Compound  System  Functional  Remark  Result
protonolysis reaction WOClI$_3$(g) + HI(g) → WOI$_4$(g) + HCl(g)  -  transition-state theory with Eckart tunneling on ωB97M-V//ωB97X-D3(BJ)  this method missed its lab check on rates  log10 of the reaction efficiency k/k$_{coll}$ at 100 °C in the high-pressure limit -11.8; log10 of the reaction efficiency k/k$_{coll}$ at 200 °C in the high-pressure limit -10.3; log10 of the reaction efficiency k/k$_{coll}$ at 300 °C in the high-pressure limit -9.3; log10 of the reaction efficiency k/k$_{coll}$ at 400 °C in the high-pressure limit -8.6
the gas-phase abstraction Al(CH3CH(CH3)O)(CH3)2 + NH2 → Al(CH3CH(CH3)O)(CH2)(CH3) + NH3  -  transition-state theory with Eckart tunneling on ωB97M-V//ωB97X-D3(BJ)  overstated, as the saddle lies below the reactants  log10 of the reaction efficiency k/k$_{coll}$ at 100 °C in the high-pressure limit -2.6; log10 of the reaction efficiency k/k$_{coll}$ at 200 °C in the high-pressure limit -3.1; log10 of the reaction efficiency k/k$_{coll}$ at 300 °C in the high-pressure limit -3.4; log10 of the reaction efficiency k/k$_{coll}$ at 400 °C in the high-pressure limit -3.6
ligand-exchange channel of the gas-phase Nb(CH$_3$O)$_5$ + SiH$_3$N(CH$_3$)$_2$ reaction leading to Nb(N(CH$_3$)$_2$)(CH$_3$O)$_4$ + SiH$_3$OCH$_3$  -  transition-state theory with Eckart tunneling on ωB97M-V//ωB97X-D3(BJ)  not checked against measurements; overstated, as the saddle lies below the reactants  log10 of the reaction efficiency k/k$_{coll}$ at 100 °C in the high-pressure limit -6.3; log10 of the reaction efficiency k/k$_{coll}$ at 200 °C in the high-pressure limit -6.5; log10 of the reaction efficiency k/k$_{coll}$ at 300 °C in the high-pressure limit -6.7; log10 of the reaction efficiency k/k$_{coll}$ at 400 °C in the high-pressure limit -6.7
gas-phase abstraction reaction of SiH(CH$_3$)$_3$ with NH$_2$ to give Si(CH$_3$)$_3$ and NH$_3$  -  transition-state theory with Eckart tunneling on ωB97M-V//ωB97X-D3(BJ)  -  log10 of the reaction efficiency k/k$_{coll}$ at 100 °C in the high-pressure limit -5.3; log10 of the reaction efficiency k/k$_{coll}$ at 200 °C in the high-pressure limit -4.8; log10 of the reaction efficiency k/k$_{coll}$ at 300 °C in the high-pressure limit -4.5; log10 of the reaction efficiency k/k$_{coll}$ at 400 °C in the high-pressure limit -4.2
gas-phase protolysis Pt(CH3)(cod)(OH) + H2O → Pt(cod)(OH)2 + CH4  cod: 1,5-cyclooctadiene  transition-state theory with Eckart tunneling on ωB97M-V//ωB97X-D3(BJ)  this method missed its lab check on rates  log10 of the reaction efficiency k/k$_{coll}$ at 100 °C in the high-pressure limit -27.9; log10 of the reaction efficiency k/k$_{coll}$ at 200 °C in the high-pressure limit -23.2; log10 of the reaction efficiency k/k$_{coll}$ at 300 °C in the high-pressure limit -20.0; log10 of the reaction efficiency k/k$_{coll}$ at 400 °C in the high-pressure limit -17.7
exchange reaction SiH$_2$I$_2$(g) + SiCl$_4$(g) → SiHClI$_2$(g) + SiHCl$_3$(g)  -  transition-state theory with Eckart tunneling on ωB97M-V//ωB97X-D3(BJ)  not checked against measurements  log10 of the reaction efficiency k/k$_{coll}$ at 100 °C in the high-pressure limit -31.2; log10 of the reaction efficiency k/k$_{coll}$ at 200 °C in the high-pressure limit -25.9; log10 of the reaction efficiency k/k$_{coll}$ at 300 °C in the high-pressure limit -22.4; log10 of the reaction efficiency k/k$_{coll}$ at 400 °C in the high-pressure limit -20.0
gas-phase abstraction reaction of ZrCl$_4$ with GeH$_3$ to give ZrCl$_3$ and GeH$_3$Cl  -  transition-state theory with Eckart tunneling on ωB97M-V//ωB97X-D3(BJ)  not checked against measurements  log10 of the reaction efficiency k/k$_{coll}$ at 100 °C in the high-pressure limit -10.1; log10 of the reaction efficiency k/k$_{coll}$ at 200 °C in the high-pressure limit -8.8; log10 of the reaction efficiency k/k$_{coll}$ at 300 °C in the high-pressure limit -7.9; log10 of the reaction efficiency k/k$_{coll}$ at 400 °C in the high-pressure limit -7.3
gas-phase protolysis Pt(CH3)CpCl2 + HCl → PtCpCl3 + CH4  -  transition-state theory with Eckart tunneling on ωB97M-V//ωB97X-D3(BJ)  this method missed its lab check on rates  log10 of the reaction efficiency k/k$_{coll}$ at 100 °C in the high-pressure limit -27.0; log10 of the reaction efficiency k/k$_{coll}$ at 200 °C in the high-pressure limit -22.0; log10 of the reaction efficiency k/k$_{coll}$ at 300 °C in the high-pressure limit -18.8; log10 of the reaction efficiency k/k$_{coll}$ at 400 °C in the high-pressure limit -16.5
gas-phase ligand exchange MoHCp(CO)3 + AlCl3 → MoCpCl(CO)3 + AlHCl2  -  transition-state theory with Eckart tunneling on ωB97M-V//ωB97X-D3(BJ)  not checked against measurements  log10 of the reaction efficiency k/k$_{coll}$ at 100 °C in the high-pressure limit -14.9; log10 of the reaction efficiency k/k$_{coll}$ at 200 °C in the high-pressure limit -12.8; log10 of the reaction efficiency k/k$_{coll}$ at 300 °C in the high-pressure limit -11.5; log10 of the reaction efficiency k/k$_{coll}$ at 400 °C in the high-pressure limit -10.6
the gas-phase protolysis In(CH3)F2 + HF → InF3 + CH4  -  transition-state theory with Eckart tunneling on ωB97M-V//ωB97X-D3(BJ)  this method missed its lab check on rates  log10 of the reaction efficiency k/k$_{coll}$ at 100 °C in the high-pressure limit -12.1; log10 of the reaction efficiency k/k$_{coll}$ at 200 °C in the high-pressure limit -10.5; log10 of the reaction efficiency k/k$_{coll}$ at 300 °C in the high-pressure limit -9.4; log10 of the reaction efficiency k/k$_{coll}$ at 400 °C in the high-pressure limit -8.5
the gas-phase protolysis SiH(CH3)2(N(CH3)2) + H2 → SiH2(CH3)(N(CH3)2) + CH4  -  transition-state theory with Eckart tunneling on ωB97M-V//ωB97X-D3(BJ)  this method missed its lab check on rates  log10 of the reaction efficiency k/k$_{coll}$ at 100 °C in the high-pressure limit -41.4; log10 of the reaction efficiency k/k$_{coll}$ at 200 °C in the high-pressure limit -33.7; log10 of the reaction efficiency k/k$_{coll}$ at 300 °C in the high-pressure limit -28.6; log10 of the reaction efficiency k/k$_{coll}$ at 400 °C in the high-pressure limit -25.0
gas-phase oxidative addition Pt(acac)2 + CH4 → PtH(acac)2(CH3)  acac: acetylacetonate  transition-state theory with Eckart tunneling on ωB97M-V//ωB97X-D3(BJ)  this method missed its lab check on rates; may be far slower at low pressure  log10 of the reaction efficiency k/k$_{coll}$ at 100 °C in the high-pressure limit -24.9; log10 of the reaction efficiency k/k$_{coll}$ at 200 °C in the high-pressure limit -20.2; log10 of the reaction efficiency k/k$_{coll}$ at 300 °C in the high-pressure limit -17.2; log10 of the reaction efficiency k/k$_{coll}$ at 400 °C in the high-pressure limit -15.0
the gas-phase ligand exchange B(CH3)3 + GeH4 → BH(CH3)2 + GeH3CH3  -  transition-state theory with Eckart tunneling on ωB97M-V//ωB97X-D3(BJ)  not checked against measurements  log10 of the reaction efficiency k/k$_{coll}$ at 100 °C in the high-pressure limit -25.2; log10 of the reaction efficiency k/k$_{coll}$ at 200 °C in the high-pressure limit -20.9; log10 of the reaction efficiency k/k$_{coll}$ at 300 °C in the high-pressure limit -18.0; log10 of the reaction efficiency k/k$_{coll}$ at 400 °C in the high-pressure limit -16.0
gas-phase protolysis WHCp2Cl + HCl → WCp2Cl2 + H2  -  transition-state theory with Eckart tunneling on ωB97M-V//ωB97X-D3(BJ)  this method missed its lab check on rates  log10 of the reaction efficiency k/k$_{coll}$ at 100 °C in the high-pressure limit -23.0; log10 of the reaction efficiency k/k$_{coll}$ at 200 °C in the high-pressure limit -18.9; log10 of the reaction efficiency k/k$_{coll}$ at 300 °C in the high-pressure limit -16.2; log10 of the reaction efficiency k/k$_{coll}$ at 400 °C in the high-pressure limit -14.2
gas-phase protolysis Ti(N(CH3)2)3Cp + HCOOH → Ti(N(CH3)2)2(HCOO)Cp + HN(CH3)2  -  transition-state theory with Eckart tunneling on ωB97M-V//ωB97X-D3(BJ)  this method missed its lab check on rates; a lower saddle may exist; overstated, as the saddle lies below the reactants  log10 of the reaction efficiency k/k$_{coll}$ at 100 °C in the high-pressure limit -0.3; log10 of the reaction efficiency k/k$_{coll}$ at 200 °C in the high-pressure limit -1.5; log10 of the reaction efficiency k/k$_{coll}$ at 300 °C in the high-pressure limit -2.5; log10 of the reaction efficiency k/k$_{coll}$ at 400 °C in the high-pressure limit -3.1
gas-phase protolysis MoCp2Cl2 + HI → MoCp2ClI + HCl  -  transition-state theory with Eckart tunneling on ωB97M-V//ωB97X-D3(BJ)  this method missed its lab check on rates; spin-contaminated  log10 of the reaction efficiency k/k$_{coll}$ at 100 °C in the high-pressure limit -14.0; log10 of the reaction efficiency k/k$_{coll}$ at 200 °C in the high-pressure limit -12.0; log10 of the reaction efficiency k/k$_{coll}$ at 300 °C in the high-pressure limit -10.7; log10 of the reaction efficiency k/k$_{coll}$ at 400 °C in the high-pressure limit -9.8
formation of MoH(GeH$_3$)Cl$_4$ from MoCl$_4$ and GeH$_4$ by gas-phase oxidative addition  -  transition-state theory with Eckart tunneling on ωB97M-V//ωB97X-D3(BJ)  this method missed its lab check on rates; part of the path wasn't followed, so the barrier may be higher; needs a change of spin, so may be far slower; may be far slower at low pressure; a path in another spin may be far faster  log10(k$_∞$/k$_{coll}$) at 100 °C on the singlet surface -23.8; log10(k$_∞$/k$_{coll}$) at 200 °C on the singlet surface -19.6; log10(k$_∞$/k$_{coll}$) at 300 °C on the singlet surface -16.9; log10(k$_∞$/k$_{coll}$) at 400 °C on the singlet surface -14.9
protonolysis reaction TaCl$_2$F$_3$(g) + HCl(g) → TaCl$_3$F$_2$(g) + HF(g)  -  transition-state theory with Eckart tunneling on ωB97M-V//ωB97X-D3(BJ)  this method missed its lab check on rates  log10 of the reaction efficiency k/k$_{coll}$ at 100 °C in the high-pressure limit -7.7; log10 of the reaction efficiency k/k$_{coll}$ at 200 °C in the high-pressure limit -7.0; log10 of the reaction efficiency k/k$_{coll}$ at 300 °C in the high-pressure limit -6.5; log10 of the reaction efficiency k/k$_{coll}$ at 400 °C in the high-pressure limit -6.1
the gas-phase protolysis ZrCl4 + CH3CH(CH3)OH → Zr(CH3CH(CH3)O)Cl3 + HCl  -  transition-state theory with Eckart tunneling on ωB97M-V//ωB97X-D3(BJ)  this method missed its lab check on rates  log10 of the reaction efficiency k/k$_{coll}$ at 100 °C in the high-pressure limit -4.4; log10 of the reaction efficiency k/k$_{coll}$ at 200 °C in the high-pressure limit -4.6; log10 of the reaction efficiency k/k$_{coll}$ at 300 °C in the high-pressure limit -4.8; log10 of the reaction efficiency k/k$_{coll}$ at 400 °C in the high-pressure limit -4.8